Simulation summary

Task: estimate the r2SCAN + Landauer transport result for C interstitial at the asymmetric Σ27 (1 -4 1)/(-11 -4 5) grain boundary in fcc Ir (35.4° misorientation) (MLFF-screened site, rank 1 out of 148 counting from the most stable, areal solute concentration 1.06 atoms/nm²) (remark: this method missed its lab check on pure metals' clean boundaries).
Answer: solute-induced increase in specific grain boundary resistance 0.028 fΩ m², RA 0.650 fΩ m², average probability that an electron coming from the (1 -4 1) grain is reflected 57.4 %, average probability that an electron coming from the (-11 -4 5) grain is reflected 56.5 % and Landauer conductance per unit area 0.8759 ×10¹⁵ S/m²

Task: estimate the r2SCAN + Landauer transport result for Sc solute at a symmetric Σ11 (332)/[1-10] tilt boundary in BCC Mo (substituted for Mo, areal solute concentration 1.07 atoms/nm²) (remark: this method missed its lab check on pure metals' clean boundaries; may not be converged).
Answer: solute-induced increase in specific grain boundary resistance -0.017 fΩ m², RA 0.897 fΩ m², mean reflection coefficient for electrons 51.9 % and Landauer conductance per unit area 0.5787 ×10¹⁵ S/m²